DFT results

According to PET-MAD-S 1.6 (machine-learned potential), ordered In<sub>0.6</sub>Al<sub>0.2</sub>Ga<sub>0.2</sub>As (Cm) (under uniaxial strain of +0.5% in the [010] direction) has an average volume per atom of 26.1 Å³/atom.